## pristine copper (111) substrate, C atom (bonded to 2 C and N) of intact adsorbed aniline, surface coverage 1.14 nm⁻²
PBEsol ΔSCF on r2SCAN+rVV10 geometries results
remark: its lab check passed, but had no case like this
core-level C 1s binding energy (from the Fermi level, calibrated to one measured line): 285.76 eV

## Zn/O co-substituted zinc-blende GaN with cation-site Zn and anion-site O fractions of 2.08% and 2.08% respectively, fully relaxed Ga47ZnN47O supercell, one special quasi-random structure
HSE06 on r2SCAN+rVV10 geometries results
remark: not checked against measurements
energy relative to the wurtzite phase: 19.1 meV per formula unit

## L12 Al3Sc (Pm-3m), Mn on Sc's site
RPBE results
remark: not checked against measurements
relaxation volume: -7.6 Å³
local moment on the solute: 3.1 μB
change in the total moment from the defect: 3.3 μB
slope of the formation energy with tensile biaxial strain in the (001) plane: 61 meV/%
slope of the formation energy with tensile strain under uniaxial stress along [100]: 25 meV/%

## second transition state in the aqueous oxidation of the Si-C bond of Si(OH)3-CH2SiH3 (a cluster model of SiC or SiCO) by HO2⁻, 3 further explicit waters, etchant at 1 mol/L, multistep oxidation; at this point: C-O forms, Si-C breaks, O-O breaks and H transfer
ωB97M-V/SMD//B3LYP-D4 results
remark: probably too high, as this functional overestimates saddles with a long O-O bond
Si-C Wiberg bond order (bond to the leaving group): 0.42
intrinsic atomic orbital charge on the central Si: 1.83 e
intrinsic atomic orbital charge on the leaving C: -0.98 e

## monoclinic Ga2O3, C-N pair (C_O–N_O), minimum-energy configuration at every charge state
DD-r2SCAN results
remark: not checked against measurements
relaxation volume (charge +3, Fermi level at the valence band top): 9.4 Å³
relaxation volume (charge +3, Fermi level at the conduction band bottom): 31.0 Å³
slope of the formation energy with tensile biaxial strain in the (001) plane (charge +3, Fermi level at the valence band top): -43 meV/%
slope of the formation energy with tensile strain under uniaxial stress along [100] (charge +3, Fermi level at the valence band top): 68 meV/%

## ferroelectric o-phase (Pca21) Hf0.5Zr0.5O2 (001) layer between two grounded Mo (110) contacts, 8 cation planes thick, ordered alloy, bcc Mo strained to fit the film, abrupt single-domain model, polarization counted from cubic fluorite, polarized from bottom to top, with one O vacancy in the outermost layer at the bottom interface, one per 79 Å², neutral cell
RPBE on r2SCAN+rVV10 geometries results
remark: not checked against measurements
vacancy formation energy (relative to O2 at 0 K, uncorrected): 3.72 eV

## GaN(0001), with OH on three in four of the top Ga atoms and H2O on the rest, reaction O-H* + MoO2Cl2 → O-MoO2Cl* + HCl (first ligand exchange), surface supercell of 1.05 nm²
transition-state theory on RPBE//r2SCAN+rVV10 results
remark: r2SCAN+rVV10 missed its lab check on barriers; a higher saddle may lie on the way; a lower path may exist; other bonds change too; the polar slab has an unscreened field
log10 of the rate of crossing the barrier in s⁻¹ (from the gas at 1 Torr, per free site, 100 °C): -26.4
log10 of the rate of crossing the barrier in s⁻¹ (from the gas at 1 Torr, per free site, 200 °C): -20.9
log10 of the rate of crossing the barrier in s⁻¹ (from the gas at 1 Torr, per free site, 300 °C): -17.3
log10 of the rate of crossing the barrier in s⁻¹ (from the gas at 1 Torr, per free site, 400 °C): -14.7

## gaseous ReF5, name: rhenium pentafluoride
binary-encounter-Bethe (BEB) theory on Hartree-Fock orbitals with an ωB97M-V threshold results
remark: not checked against measurements; Hartree-Fock's electronic state may differ from DFT's
total electron-impact ionization cross section at 12 eV: 0.0647 Å²
total electron-impact ionization cross section at 15 eV: 0.242 Å²
total electron-impact ionization cross section at 20 eV: 0.734 Å²
total electron-impact ionization cross section at 30 eV: 3.15 Å²
total electron-impact ionization cross section at 50 eV: 6.06 Å²
total electron-impact ionization cross section at 70 eV: 7.42 Å²

## hydrolytic Si–O scission in aqueous acid (H3O⁺) of the SiF3-OGe(OH)3 cluster representing the oxide of SiGe, 3 additional explicit water molecules, 1 M etchant, associative mechanism
B3LYP-D4/C-PCM results
remark: this method missed its lab check; probably too high, as the hydronium must stay beside the bond
Gibbs energy rise at 25 °C (between the two points that set ωB97M-V's barrier): 50.5 kJ/mol

## CsCl-type OsAl(110) roughened by 0.5 monolayer of its own atoms on random lattice sites, mean of 2 samples, 102 Å² surface cell
PBEsol + Boltzmann transport results
remark: the same calculation in r2SCAN missed its lab check on pure metals; the bare face reconstructs in this cell
diffuseness 1 - p of electron scattering (share of drift momentum lost, 0 if specular): 0.777
added resistivity times thickness per surface of a thick film (averaged over current directions): 8.43 μΩ cm nm
added resistivity times thickness per surface of a thick film (current along [001]): 4.64 μΩ cm nm
added resistivity times thickness per surface of a thick film (current along [1-10]): 12.25 μΩ cm nm

## hydrogenated a-SiCN containing 39 atom % H (Si36N22C28H54 supercell), reaction Si-C + HBr → Si-Br + H-C of one molecule with one Si-C bond, at one 1.87 Å bond picked for a low product, with the attacked Si bonded to 1 H, 1 N and 2 C, and the leaving C to 4 Si at angles of 104°, 108° and 129° to the bond, in the product
r2SCAN+rVV10 results
remark: the glass is a bond-switching model
distance from the attacked Si to the leaving C: 3.53 Å
distance from the attacked Si to the molecule's Br: 2.28 Å
distance from the molecule's Br to the transferred H: 2.71 Å
distance from the leaving C to the transferred H: 1.09 Å

## BaTiO3 perovskite containing 1 barium vacancy and 1 oxygen vacancy per 8 formula units, lowest-energy configuration found, relaxed at zero stress, space group Cm, pseudocubic axes a ≤ b ≤ c, single domain, clamped, 0 K
DFT-PBEsol results
remark: the same calculation in r2SCAN+rVV10 missed its lab check; the cell is polar, so this may be a frozen ferroelectric's response
lowest principal static permittivity: 23.4
middle principal static permittivity: 77.1
highest principal static permittivity: 102

## alpha-quartz SiO2 (P3221, #154), B-Cu pair (B_Si–Cu_i), charge +1, spin 1/2, about C1 symmetry, nucleus: Si with 4 O at 1.60 to 1.66 Å, 3.4 Å from the atom with the most spin
r2SCAN on HSE06 geometries results
net spin on the atom (in its Voronoi cell): 0.003 electrons

## HfF4(100), reaction Hf(C2H5)3* + F* + Zn(C2H5)2(g) → Hf(C2H5)4* + ZnF(C2H5)(g) at a top Hf atom (originally bonded to 6 F), 1.52 nm² cell
ωB97M-V//r2SCAN+rVV10 results
remark: not checked against measurements
reaction energy of the ligand's uptake: 3.21 eV

## non-crystalline In–Ga–Zn oxide with [In]:[Ga]:[Zn] = 2:1:3, O atom (bonded to 1 In and 3 Zn; 3.35 Å from the defect) at interstitial H (charge +1; as a hydroxyl; nearest metals Zn at 2.3 Å, Zn at 2.3 Å, Zn at 2.7 Å, Zn at 2.7 Å and Ga at 2.8 Å)
DFT-r2SCAN results
remark: such values missed their lab check; a learned potential made the glass
quadrupole coupling C_Q of ¹⁷O: -2.85 MHz
field-gradient asymmetry η: 0.19

## cleavage of the Si–O bond by aqueous OH⁻ in the Si(OH)3-OSiF3 cluster model of SiO2, 3 additional explicit water molecules, 1 M etchant, associative mechanism
ωB97M-V/SMD//B3LYP-D4 results
remark: this method missed its lab check; the change with temperature is unreliable
Gibbs energy barrier at 80 °C (largest rise from the reactants or any minimum reached first): 53.8 kJ/mol
log10 of the Eyring rate per bond in s⁻¹ (80 °C, 1 mol/L of etchant): 4.9

## Ru(0001)-p(2×2)-O (θ = 1/4, hcp sites), C atom (in CH3; bonded to 3 H, and to Ru of the surface) of the adsorbed product of the step Pt(MeCp)Me3 → Pt(MeCp)Me2* + Me*, surface coverage 0.99 nm⁻²
PBEsol ΔSCF on r2SCAN+rVV10 geometries results
remark: its lab check passed, but had no case like this; the product may have lower forms
core-level C 1s binding energy (from the Fermi level, calibrated to one measured line): 282.69 eV

## Pd5CdSe (P4/mmm, #123), DFT-r2SCAN optimised crystal structure
DFT-HSE06 results
product ρλ of resistivity and mean free path (constant mean free path, along a): 26.1 ×10⁻¹⁶ Ω m²
product ρλ of resistivity and mean free path (constant mean free path, along c): 27.2 ×10⁻¹⁶ Ω m²
product ρλ of resistivity and mean free path (constant mean free path, from the conductivity's mean over directions): 26.5 ×10⁻¹⁶ Ω m²

## CoSi2 (Fm-3m, #225), CaF2-type, under pure shear stress on (001) along [110]
RPBE results
remark: past the first instability in r2SCAN
true shear stress (at 31.5% shear strain): 21.8 GPa
true shear stress (at 35% shear strain): 22.7 GPa
true shear stress (at 38.5% shear strain): 22.6 GPa
true shear stress (at 42% shear strain): 21.4 GPa

## phosphosilicate glass with one P to eight Si (modelled as Si32P4O74), reaction Si-O + HCl → Si-Cl + H-O of one molecule with one Si-O bond, at one 1.63 Å bond picked for a low transition state, with the attacked Si bonded to 4 O, and the leaving O to 2 Si at an angle of 137° to the bond
PBE0-D3(BJ) on r2SCAN+rVV10 geometries results
remark: the same calculation in r2SCAN+rVV10 missed its lab check on reaction energies; the glass is a bond-switching model
reaction energy (from the free gas and the empty glass, negative if favourable): 0.43 eV

## isolated neutral Cl–La atom pair, CM-frame energies, classical scattering off the repulsive wall of the lowest electronic state found
scalar-relativistic LDA results
remark: not checked against measurements
momentum-transfer cross section (at 100 eV): 4.65 Å²
momentum-transfer cross section (at 300 eV): 2.80 Å²
momentum-transfer cross section (at 1000 eV): 1.38 Å²
momentum-transfer cross section (at 3000 eV): 0.676 Å²

## iPrOH adsorbed on θ-TaN(0001), with a full layer of NH in the places of the next N, coverage 1.12 per nm², intact
r2SCAN+rVV10 results
remark: not checked against measurements; an idealized termination
adsorption energy (negative if bound): -0.52 eV

## polar o-phase (Pca21) ZrO2 (101) film with 8 layers of metal ions and vacuum on both sides, ε_biaxial = +3%, 1 OH⁻(ads) on P+ and 1 H⁺(ads) on P− per cell of area 39 Å², polar axis ∥ [001]
r2SCAN+rVV10 results
remark: not checked against measurements
change from the bulk in the spacing between cation layers 1 and 2 (counted from the polarization's positive face): -25.1 %
change from the bulk in the spacing between cation layers 2 and 3 (counted from the polarization's positive face): 10.9 %
change from the bulk in the spacing between cation layers 3 and 4 (counted from the polarization's positive face): -3.5 %
change from the bulk in the spacing between cation layers 4 and 5 (counted from the polarization's positive face): 2.2 %
change from the bulk in the spacing between cation layers 5 and 6 (counted from the polarization's positive face): -2.6 %
change from the bulk in the spacing between cation layers 6 and 7 (counted from the polarization's positive face): 6.3 %

## amorphous HfO2 with 6.7×10¹⁴ OH/cm², pentanenitrile adsorbed, supercell area of 1.19 nm²
transition-state theory on optB88-vdW//r2SCAN+rVV10 results
remark: not checked against measurements; one patch of a glass that a learned potential made
Arrhenius activation energy of molecular desorption (250 °C): 1.08 eV
log10 of the rate constant of molecular desorption in s⁻¹ (150 °C): 4.8
log10 of the rate constant of molecular desorption in s⁻¹ (250 °C): 7.3
log10 of the rate constant of molecular desorption in s⁻¹ (350 °C): 9.0
log10 of the rate constant of molecular desorption in s⁻¹ (450 °C): 10.2

## clean (110) surface of tungsten, reaction TaCl5 → TaCl4* + Cl* at a full inhibitor layer of (dimethylamino)trimethylsilane (bound by SiMe3(NMe2) → SiC5H14N* + ½ H2; 2.0 per nm²), less one molecule per cell,, supercell area of 1.48 nm²
rev-vdW-DF2//r2SCAN+rVV10 results
remark: not checked against measurements
transition-state energy (relative to the separated reactants): -3.82 eV
activation barrier (from the adsorbed state): 0.83 eV
reaction energy (from the separated reactants to the adsorbed products): -4.91 eV

## HfO2:Al (Pca2₁, 6.25% cation-site substitution, 1.56% of O sites vacant for charge balance), (001) layer under equibiaxial strain of 0%, one Hf30Al2O63 special quasi-random cell, domain-wall-free polarization reversal through the tetragonal phase
r2SCAN+rVV10 results
remark: this method missed its lab check; the tetragonal structure is distorted; real films switch at far lower fields
intrinsic coercive field from the path's steepest slope (forward): 11.7 MV/cm
intrinsic coercive field from the path's steepest slope (backward): 8.6 MV/cm

## Al2Lu (Fd-3m, #227), vacant Al site (Va_Al)
DFT-r2SCAN results
remark: this method missed its lab check on diffusion in compounds
migration barrier: 0.85 eV
activation energy of diffusion, formation plus migration (stoichiometric crystal at 300 °C): 2.55 eV

## amorphous In-Ga oxide (In:Ga = 1:2), In atom (bonded to 5 O; 3.34 Å from the defect) at interstitial H (charge -1; as H on metal; nearest metals In at 1.8 Å, Ga at 1.9 Å, Ga at 3.2 Å, In at 3.3 Å and Ga at 3.7 Å)
HSE06 on r2SCAN geometries results
remark: such values missed their lab check, which had only other elements; a learned potential made the glass; usually not the lowest form at this charge
quadrupole coupling C_Q of ¹¹⁵In: 147 MHz

## O interstitial in amorphous In-Ga-Zn-O (In:Ga:Zn = 5:1:3), where the defect of charge 0 is a peroxide species, first O coordinated to Zn at 1.97 Å and In at 2.35 Å, second to In at 2.11 and 2.16 Å
HSE06 (relaxed in HSE06) results
remark: a learned potential made the glass; not checked against measurements, and a related check on crystals missed; one site in one model
transition level below conduction band (0/-1): 0.45 eV
transition level below conduction band (-1/-2): 0.73 eV
transition level above valence band (0/-2): 1.49 eV
transition level above valence band (0/-1): 1.63 eV
transition level above valence band (-1/-2): 1.35 eV

## the reaction SiI3N(CH3)2* → SiI2N(CH3)2* + I* on Si-terminated Mo3Si(110)
harmonic transition-state theory on RPBE//rev-vdW-DF2 results
remark: DFT didn't follow the whole path
log10 of the backward rate constant in s⁻¹ (300 °C, per site at unit coverages): -4.4
log10 of the reaction probability per collision from the gas (300 °C): -10.1

## zinc blende Si0.5Ge0.5, B-vacancy pair (B_Si–Va_Si), an ordered alloy, charge -1, spin 1, about Cs symmetry, nucleus: Si with 4 Ge at 2.40 to 2.41 Å, 9.67 Å from the atom with the most spin, mean of 2 alike
r2SCAN on HSE06 geometries results
remark: the isotropic part lacks core polarization
isotropic ²⁹Si hyperfine coupling a: -6.83 MHz
axial ²⁹Si hyperfine coupling b (A∥ = a + 2b): -1.21 MHz

## wurtzite ZnO, migration of the In_Zn–Va_Zn pair, path: the lowest for long-range travel within one plane, charge -1
DFT-r2SCAN results
remark: a rival form or path lies close; not checked against measurements
lowest principal value of the saddle's elastic dipole less the ground state's orientation average (positive if it expands the crystal): -1.8 eV
middle principal value of the saddle's elastic dipole less the ground state's orientation average (positive if it expands the crystal): 0.7 eV
highest principal value of the saddle's elastic dipole less the ground state's orientation average (positive if it expands the crystal): 7.2 eV